| Formula | Space group | Case | Method | Result |
|---|---|---|---|---|
| α-Al2O3 | R-3c | Li on Al's site, charge -1, spin 1/2, about C1 symmetry, nucleus: Al with 6 O at 1.86 to 2.01 Å, 2.01 Å from the atom with the most spin | DD-PBE0 on HSE06 geometries | ²⁷Al C_Q 4.34 MHz; spin density integrated over the atom's Voronoi cell -0.006 electrons |
| 2H-aluminum nitride | - | pair made of an aluminum-site vacancy and boron incorporated on the aluminum sublattice, charge -1, spin 1, about C1 symmetry, nucleus: Al with 4 N at 1.87 to 1.93 Å, 3.02 Å from the atom with the most spin | HSE06 | ²⁷Al C_Q 5.36 MHz; nuclear quadrupole coupling asymmetry η 0.31; spin density integrated over the atom's Voronoi cell 0.001 electrons; atomic s spin population ρ_s (PAW sphere) -0.003 electrons; N_p↑ − N_p↓ in the atom's PAW sphere -0.005 electrons; d-orbital spin population in the atom's PAW sphere 0.004 electrons |